With r2SCAN+rVV10, we obtain for monoclinic C16H17ClO2Sn (No. 9) an electron mass (at 8° from the normal to the ab plane) of 6.4 m_e, an electron mass (along b) of 6.5 m_e and an electron mass (at 8° from a) of 10 m_e.
With r2SCAN+rVV10, we obtain for Cs2TlMg2Br7 (I4/mmm) an electron mass (in the ab plane) of 0.35 m_e and an electron mass (along c) of 1.4 m_e.